HSE06-D3(BJ)//r2SCAN+rVV10 predicts that the etch step (*O)2SiCl2 + HCl(g) + H2O(g) → (*O)SiCl3 + *OH + H2O(g) (HCl breaking the Si-O back bond, with H2O as the proton's relay; once the site has reacted with 1 HCl) on amorphous SiO2 with a surface OH concentration of 4.1 × 10¹⁴ cm⁻² (1.45 nm² slab cell, reaction at the Si with starting bonds of 1.60 and 1.61 Å to O and 2.02 and 2.04 Å to Cl, of which the 1.61 Å one is cleaved) (remark: r2SCAN+rVV10 missed its lab check on barriers; a proton is already shared or passed in the adsorbed state; one patch of a glass that a learned potential made; one site of one small amorphous model; the surface is metastable, as it has a lower form) has an activation energy Ea with respect to the adsorbed reactant state of 1.02 eV and an effective barrier (largest energy rise from an earlier to a later state along the pathway, including desorption) of 1.07 eV.